DFT results

Kr (Im-3m) / HSE06+D3 / density: 2.514 g/cm³ / mean distance to the nearest neighbour: 4.158 Å / lattice constant a: 4.802 Å / shortest distance from Kr to another atom: 4.158 Å [observed: Kr (solid, Fm-3m): density = 2.82 g/cm³ (116 K, at the melting point)]
Mn$_{14}$CrCo (P4/mmm) / GGA-PBEsol / density: 8.809 g/cm³ / mean distance to the nearest neighbour: 2.437 Å / lattice constant a: 4.899 Å / lattice constant c: 6.912 Å / mean distance from the Cr site to its 12 nearest neighbours: 2.458 Å
Mg$_{3}$Cu$_{3}$Sb$_{4}$ (P$\bar{4}$3m) / r2SCAN meta-GGA / density: 5.144 g/cm³ / mean distance to the nearest neighbour: 2.673 Å / lattice constant a: 6.234 Å / mean distance from the Sb site to its 6 nearest neighbours: 2.723 Å
Mo2IrCu2Pt3 (Pmm2) / r2SCAN meta-GGA / density: 15.84 g/cm³ / mean distance to the nearest neighbour: 2.688 Å / lattice constant a: 2.722 Å / lattice constant b: 4.394 Å / lattice constant c: 9.607 Å / mean distance from the Cu site to its 12 nearest neighbours: 2.721 Å
Ti$_{6}$NiAl (Pm$\bar{3}$), +0.5% biaxial strain in the (001) plane / r2SCAN meta-GGA / density: 4.901 g/cm³ / mean distance to the nearest neighbour: 2.514 Å / shortest distance from Al to its first shell of neighbours: 2.814 Å / longest distance from Al to its first shell of neighbours: 2.833 Å / strain normal to the (001) plane: -0.436 %
BaAu$_{2}$HfS$_{4}$ (I222) / HSE06 hybrid DFT / density: 6.545 g/cm³ / lattice constant a: 6.233 Å / lattice constant b: 8.211 Å / lattice constant c: 8.308 Å / mean distance from the S site to its 2 nearest neighbours: 2.367 Å
Ti$_{4}$FeCo$_{3}$ (I4/mmm), I4/mmm order with 42% unlike pairs / GGA-PBEsol / density: 6.997 g/cm³ / mean distance to the nearest neighbour: 2.533 Å / lattice constant a: 4.148 Å / lattice constant c: 23.40 Å
InCuGaF$_{6}$ (P312) / r2SCAN meta-GGA / density: 4.852 g/cm³ / mean distance to the nearest neighbour: 1.996 Å / lattice constant a: 5.359 Å / lattice constant c: 4.982 Å / mean distance from the Cu site to its 6 nearest neighbours: 2.145 Å
As$_{5}$P$_{3}$ (P1), P1 order with 58% unlike pairs / r2SCAN+D3(BJ) / density: 4.423 g/cm³ / mean distance to the nearest neighbour: 2.315 Å / lattice constant a: 5.731 Å / lattice constant b: 5.772 Å / lattice constant c: 5.773 Å
ordered AuAl$_{0.5}$Ga$_{0.5}$Se$_{2}$ (I222) / r2SCAN+D3(BJ) / density: 6.978 g/cm³ / mean distance to the nearest neighbour: 2.426 Å / lattice constant a: 6.213 Å / lattice constant b: 6.652 Å / lattice constant c: 9.288 Å / mean distance from the Se site to its 3 nearest neighbours: 2.431 Å
BaAg2ZnPb (Imm2) / r2SCAN meta-GGA / density: 8.057 g/cm³ / mean distance to the nearest neighbour: 2.869 Å / lattice constant a: 4.694 Å / lattice constant b: 4.766 Å / lattice constant c: 11.53 Å / mean distance from the Pb site to its 4 nearest neighbours: 2.843 Å
Ti$_{2}$CoN$_{2}$ (I4/mmm) / GGA-PBEsol / density: 6.236 g/cm³ / mean distance to the nearest neighbour: 1.951 Å / lattice constant a: 2.928 Å / lattice constant c: 11.35 Å / mean distance from the Ti site to its 5 nearest neighbours: 2.076 Å